First-principles data

At the DFT (r2SCAN) level, CoPTe [Pmn2$_{1}$] shows a DOS(E$_{F}$) (with SOC) of 0.10 per eV per atom.

At the DFT (r2SCAN) level, Bi$_{12}$NbO$_{20}$ [I23] shows a DOS(E$_{F}$) (with SOC) of 0.18 per eV per atom.